| Formula | Space group | Functional | Bulk modulus [GPa] |
|---|---|---|---|
| Al2BaCd3Si2SrZn | P1, triclinic | PBEsol | 58 |
| Al2AsCuTe2 | I-4m2, tetragonal | PET-OMat-S (machine-learned potential) | 56 |
| CaLaCu | Cmcm | PBEsol | 28 |
| CoNb4RuTa4 | Cmmm, orthorhombic | PET-OMat-S (machine-learned potential) | 198 |